r²SCAN+rVV10 gives rhombohedral Hg₂ZrTe₂ [R3m] a formation energy of -0.59 eV per atom.

HSE06 predicts that Al2GeSe [I-42d] has a formation energy of -0.43 eV per atom.

r²SCAN+rVV10 predicts that rock-salt tin selenide has a formation energy of -0.44 eV per atom. Measurements on SnSe (Pnma) find a formation enthalpy of -88.6 kJ/mol, or -0.459 eV/atom.

r²SCAN gives hexagonal Au₃Hg [P6₃/mmc] a formation energy of 0.04 eV per atom. Experimentally, Au3Hg (phase not stated) has a formation enthalpy of -2.5 kJ/mol.

r²SCAN gives tetragonal MgTiN₂ [I4₁/amd] a formation energy of -1.54 eV per atom.

r²SCAN gives trigonal LaCuZnP₂ [P3m1] a formation energy of -0.91 eV per atom.

r²SCAN+rVV10 predicts that hexagonal BaCu₃Te₃ [P6₃/m] has a formation energy of -0.58 eV per atom.

r²SCAN gives trigonal MgSc₅S₆ [P3̄m1] a formation energy of -2.02 eV per atom.